Computed values

r²SCAN+rVV10 predicts that the ligand transfer Cl* + Hhfac → hfac* + HCl, which hands hfac to a top Ga atom (originally bonded to 3 N and 2 Cl) on GaN(0001) with 3 Cl per 4 outermost Ga atoms (A = 1.05 nm² per surface cell) (remark: not checked against measurements; includes a rearrangement after desorption; other bonds change too; the polar slab has an unscreened field) has an energy change on desorption of the gaseous product of 0.05 eV.
RPBE//r²SCAN+rVV10 gives the etch step (*Ge)SiCl3 + Cl(g) → *Ge• + SiCl4(g) (Cl• breaking the last Si-Ge back bond, from the Si side) on Ge(111), with one H on each top Ge atom (1.25 nm² cell) (remark: not checked against measurements; its electronic state is in doubt) an energy change on desorption of the gaseous product of -0.16 eV.
RPBE//r²SCAN+rVV10 gives the etch step *In + *OH + HBr(g) → *In-Br + H2O(g) (HBr turning OH into H2O) on cubic bixbyite In<sub>2</sub>O<sub>3</sub>(111) with a hydroxylated surface of 3.4 bridging OH/nm² (1.78 nm² slab model) (remark: not checked against measurements; a better way to the gas may need less) an E<sub>des</sub> of the gaseous product of 0.55 eV.
HSE06-D3(BJ)//r²SCAN+rVV10 with a ωB97M-V cluster correction gives the etch step (*O)2Si(CH3)2 + HF(g) + NH3(g) → (*O)SiF(CH3)2 + *OH + NH3(g) (HF breaking the Si-O back bond, with NH3 as the proton's relay) on amorphous SiO<sub>2</sub> slab with 4.1 Si-bound CH<sub>3</sub> groups per nm² of surface (Si site with initial bond lengths Si-O 1.64, 1.65 Å and Si-C 1.84, 1.85 Å, breaking the 1.64 Å bond, 1.45 nm² cell) (remark: not checked against measurements; a better way to the gas may need less; may include the release of crowding strain; one patch of a glass that a learned potential made; one site of one small amorphous model) an E<sub>des</sub> of the gaseous product of 0.61 eV.
HSE06-D3(BJ)//r²SCAN+rVV10 gives the etch step *Al + *OH + HI(g) → *Al-I + H2O(g) (HI turning OH into H2O) on alpha-Al<sub>2</sub>O<sub>3</sub>(1-102) bearing 4.1 terminal OH/nm² and 4.1 bridging OH/nm² (1.22 nm² slab model) (remark: not checked against measurements; a better way to the gas may need less) an E<sub>des</sub> of the gaseous product of 1.44 eV.
HSE06-D3(BJ)//r²SCAN+rVV10 predicts that the reaction N-H* + Mn(EtCp)2 → N-Mn(EtCp)* + EtCpH (first ligand exchange) on β-phase Si<sub>3</sub>N<sub>4</sub>(0001) with surface group densities of 6.0 nm⁻² (NH<sub>2</sub>) and 6.0 nm⁻² (NH) (lateral cell area of 1.50 nm²) (remark: not checked against measurements) has a ΔE<sub>des</sub> of the gaseous product of 0.29 eV.
r²SCAN+rVV10 predicts that the etch step *RuO2F + *F → RuO2F2(g) (the Ru is an adatom, and takes F from the terrace) on (10-10) surface of ruthenium carrying 1.1 F per nm² on the terrace (A = 0.92 nm² per surface cell) (remark: not checked against measurements; its electronic state is in doubt; r2SCAN+rVV10's magnetism here may be an artefact) has an energy change on desorption of the gaseous product of 6.05 eV.
ωB97M-V//r²SCAN+rVV10 predicts that the etch step *SH + *SH → *S + H2S(g) (H2S forming from SH and a neighbouring SH; once the site has reacted with 2 HF) on bare ZnS(110) (zinc-blende phase) (A = 1.22 nm² per surface cell) (remark: not checked against measurements) has an energy change on desorption of the gaseous product of 0.66 eV.